At the r2SCAN+rVV10 level, one Cu adatom on Cu(100) with substitutional Al at x = 0.25 in the first atomic layer (remark: this method missed its lab check on metal adatoms; the added element's arrangement is assumed) shows an adsorption energy from the free atom (negative if bound) of -3.445 eV.